We ran r2SCAN meta-GGA on ordered Co$_{3}$Al$_{2.5}$Ga$_{1.5}$ (Pm) (ordered, space group Pm, 42% unlike pairs) and found that its calculated density is 6.524 g/cm³, its average nearest-neighbour interatomic distance is 2.407 angstrom, its a-axis length is 6.805 angstrom, its unit-cell edge length b is 4.000 angstrom, its lattice parameter c is 6.927 angstrom and its cell angle beta (conventional cell) is 109.7 degrees.